compound & case & theory & chromium–oxo bond distance [Å] & chromium–hydroxide bond length [Å] \\
\hline
aqueous [CrO$_{2}$(OH)$_{2}$] complex & tetrahedral shape, 2S + 1 = 1 & B3LYP-D4/C-PCM with no outer waters & 1.567 & 1.745 \\
aqueous [CrO$_{3}$(OH)]⁻ ion & tetrahedral shape, 2S + 1 = 1 & B3LYP-D4/C-PCM with no outer waters & 1.605 & 1.797 \\